bare Ru(0001) versus methylated amorphous SiO2 (a model of SiOCH), with 2.8 Si-CH3 and 1.4 OH per nm², initial uptake of tricarbonyl(2,3-dimethylbutadiene)ruthenium after the inhibitor (dimethylamino)trimethylsilane (100 Pa; a layer with a one-molecule gap in each cell wherever it stays, which leaves SiOCH with none), precursor at 10 Pa by transition-state theory on optB88-vdW//r2SCAN+rVV10 (no better than guessing on published processes) (remark: r2SCAN+rVV10 missed its lab check on sticking probabilities; first steps on ideal surfaces, not a film's selectivity; one patch of a glass that a learned potential made; the limits are for a further step that takes 1 s or no time; the slab may have a lower form; this approach missed its lab check on selectivity; uptake on Ru(0001) may be too high; uptake on SiOCH may be too low) => log10 uptake-rate ratio, Ru(0001) over SiOCH, at 250 °C (lower bound) 9.7, log10 uptake-rate ratio, Ru(0001) over SiOCH, at 350 °C (lower bound) 9.2, upper bound for the uptake rate on Ru(0001) relative to that on SiOCH, as log10, at 250 °C 11.5, upper bound for the uptake rate on Ru(0001) relative to that on SiOCH, as log10, at 350 °C 11.7